Simulation summary

| Crystal | Symmetry | System | Theory | Remark | Result |
|---|---|---|---|---|---|
| MnNi₃Se₄ | P4̄3m | - | r2SCAN meta-GGA | doubtful: the average over energy may be far from the value at the Fermi level itself, and can even change the other way | electronic DOS in a window of about ±0.4 eV centered on the Fermi energy 0.621 states/eV per atom |
| Hf₂Zr₂MoC₅ | R3m | neutral vacancy on the carbon sublattice (V(C)) (site 1 of 5), supercell of 30 atoms | GGA-PBEsol | - | electronic DOS in a window of about ±0.4 eV centered on the Fermi energy 0.270 states/eV per atom |
| Fe₄CoNi₇ | P1̄ | neutral vacancy on the nickel sublattice (V(Ni)) (site 3 of 4), supercell of 24 atoms | GGA-PBEsol | - | electronic DOS in a window of about ±0.4 eV centered on the Fermi energy 1.047 states/eV per atom; spin polarization ratio near the Fermi energy -55.14 %; net spin magnetisation per cell 32.85 μ_B; maximum local spin moment 2.731 μ_B |
| NbW₃S₇Se | Cm | arsenic replacing sulfur (As(S)) (site 4 of 7), 1-in-14 replacement | HSE06+D3(BJ) | - | electronic DOS in a window of about ±0.4 eV centered on the Fermi energy 0.206 states/eV per atom |
| Nb2Pd9Bi | P4/mmm | - | r2SCAN-L | - | electronic DOS in a window of about ±0.4 eV centered on the Fermi energy 0.732 states/eV per atom |
| C15 NbCr2 | Fd-3m | Ag substituting for Nb, 1 in 8 | HSE03 | - | electronic DOS in a window of about ±0.4 eV centered on the Fermi energy 0.612 states/eV per atom |
| Ca₃MgLa₂Pt₄ | C222 | - | GGA-PBEsol | - | electronic DOS in a window of about ±0.4 eV centered on the Fermi energy 0.581 states/eV per atom; maximum zone-centre vibrational frequency of the computational cell 310.2 cm-1; ΔE_mix vs. I4/mmm Mg₂LaPt₂ and I4/mmm Ca₂LaPt₂ 3.971 meV atom⁻¹ |
| YCu₄Ga₈ | C2/m | neutral vacancy on the gallium sublattice (V(Ga)) (site 3 of 4), supercell of 26 atoms | r2SCAN+rVV10 | - | electronic DOS in a window of about ±0.4 eV centered on the Fermi energy 0.275 states/eV per atom |